PBEsol gives gold segregated at the Mo(001)∥TiN(001) coincidence interface (one solute atom per 0.79 nm², matched at 8:9 surface cells, rotated by 45°, TiN strained by -0.7% and -0.7%) (remark: the same calculation in r2SCAN missed its lab check; an idealized interface, with no sites tried inside the TiN) a Rice-Wang change in work of separation per solute atom, solute on the TiN fracture surface (negative if embrittling) of 2.55 eV.
RPBE gives Mn at the coincidence interface of Ru(0001) with N-terminated wurtzite AlN(000-1) (one solute atom per 0.76 nm², matched at 4:3 surface cells, rotated by 30°, AlN strained by 0.5% and 0.5%) (remark: the same calculation in r2SCAN missed its lab check; an idealized interface, with no sites tried inside the AlN; includes a transfer of charge that parted faces wouldn't have) a Rice-Wang change in work of separation per solute atom, solute on the AlN fracture surface (negative if embrittling) of -1.58 eV.
RPBE predicts that C at the coincidence interface of Mo(110) with O-terminated α-quartz SiO2(0001) (one solute atom per 1.19 nm², matched at 17:6 surface cells, rotated by 4.7°, SiO2 strained by -0.9% and -4.3%) (remark: the same calculation in r2SCAN missed its lab check; an idealized interface, with no sites tried inside the SiO2; the partner has distorted; the conductor would break within itself first; the fracture surfaces are metastable; the bare oxygen-rich face may have a lower form) has a change in Griffith work of interfacial separation per solute atom (Rice-Wang, negative if embrittling), solute on the molybdenum fracture surface of -0.43 eV.
PBEsol gives substitutional Ru on the Si sublattice at the Σ5 (310)/[001] STGB in fluorite CoSi2 (one solute atom per 0.89 nm²) (remark: not checked against measurements; the fracture surfaces are metastable) an effect of solute on work of separation, per solute atom, Rice-Wang (positive = cohesion-enhancing, negative = embrittling), without solute rearrangement to other surface sites of 0.45 eV.
PBEsol predicts that interstitial C at the Σ5 (310)[001] symmetric tilt grain boundary in L12 Al3Sc (one solute atom per 1.06 nm²) (remark: not checked against measurements) has an effect of solute on work of separation, per solute atom, Rice-Wang (positive = cohesion-enhancing, negative = embrittling), without solute rearrangement to other surface sites of 0.04 eV.
RPBE gives Na at the Σ5 (210)/[001] symmetric tilt GB in body-centred cubic Mo (one solute atom per 0.89 nm²) (remark: only its sign in r2SCAN was checked against measurements) an effect of solute on work of separation, per solute atom, Rice-Wang (positive = cohesion-enhancing, negative = embrittling), without solute rearrangement to other surface sites of -1.92 eV.
r2SCAN gives N at the Au Σ11 (113) symmetric tilt GB with [1-10] tilt axis (fcc) (one solute atom per 0.71 nm²) (remark: only its sign was checked against measurements) an effect of solute on work of separation, per solute atom, Rice-Wang (positive = cohesion-enhancing, negative = embrittling), without solute rearrangement to other surface sites of -0.48 eV and a Δ(2γ_int), solute left at its as-cleaved site of -0.11 J/m².
PBEsol gives substitutional Mo on the Si sublattice at the Σ5 (310)/[001] STGB in fluorite NiSi2 (one solute atom per 0.92 nm²) (remark: not checked against measurements; may depend strongly on the coverage; the fracture surfaces are metastable; the cut leaves faces that lie above the crystal's plain ones) an effect of solute on work of separation, per solute atom, Rice-Wang (positive = cohesion-enhancing, negative = embrittling), ground-state solute site on either fracture surface of 0.24 eV.
RPBE predicts that Mo at the Σ3 symmetric tilt boundary with (111) boundary plane and [1-10] tilt axis in fcc Ir (one solute atom per 0.77 nm²) (remark: only its sign in r2SCAN was checked against measurements) has an effect of solute on work of separation, per solute atom, Rice-Wang (positive = cohesion-enhancing, negative = embrittling), ground-state solute site on either fracture surface of -0.23 eV.
PBEsol gives Ti substituting for Ru at the coincidence interface of RuAl(110) with N-terminated TiN(111) (one solute atom per 1.64 nm², matched at 13:21 surface cells, rotated by 11.3°, TiN strained by 1.7% and -1.2%) (remark: the same calculation in r2SCAN missed its lab check; an idealized interface, with no sites tried inside the TiN) a Rice-Wang change in work of separation per solute atom, solute on the RuAl fracture surface (negative if embrittling) of 1.74 eV.
RPBE gives B at the Ir(111)/TiN(001) coincidence interface (one solute atom per 1.02 nm², matched at 16:11 surface cells, rotated by 4.3°, TiN strained by 3.6% and 0.3%) (remark: the same calculation in r2SCAN missed its lab check; an idealized interface, with no sites tried inside the TiN) a Rice-Wang change in work of separation per solute atom, solute on the TiN fracture surface (negative if embrittling) of 3.10 eV.
RPBE predicts that Cr at the Cu(111)‖3C-SiC(111) coincidence interface, SiC being Si-terminated (one solute atom per 0.72 nm², matched at 13:9 surface cells, rotated by 13.9°, SiC strained by -1.4% and -1.4%) (remark: the same calculation in r2SCAN missed its lab check; an idealized interface, with no sites tried inside the SiC; the conductor would break within itself first; includes a transfer of charge that parted faces wouldn't have) has a Rice-Wang change in work of separation per solute atom, solute on the SiC fracture surface (negative if embrittling) of -0.13 eV.